Calculated properties

hexagonal diamond (carbon), initially hexagonal diamond by GFN1-xTB (tight binding) -> energy relative to the diamond structure 26.24 meV/atom